Task: estimate the GGA-PBEsol result for LaAu2AgGa2 (P-3m1).
Answer: intrinsic resistivity at 300 K 38.6 μΩ cm

Task: estimate the GGA-PBEsol result for Sr2AuO2I (R-3m).
Answer: average electron effective mass 0.58 mₑ

Q: What does GGA-PBEsol give for FeIr<sub>7</sub> (Fm-3m, No. 225) (remark: not the ground state)?
A: The lowest zone-center optical phonon frequency (negative if imaginary) is 82.07 cm^-1.

Task: estimate the HISS result for Sc<sub>3</sub>AlO (Pmmm, No. 47).
Answer: DOS within ~0.2 eV of E<sub>F</sub> 0.396 states/eV per atom